DFT results

Within r2SCAN+SOC, Al3GaAsSb3 (P3m1) is found to have a theoretical energy band gap of 0.00 eV.

Within SevenNet-0+D3(BJ) (machine-learned potential), AlAgP2Se5S (P1) (remark: without LO-TO splitting) is found to have a highest optical phonon frequency at Γ of 461 cm^-1.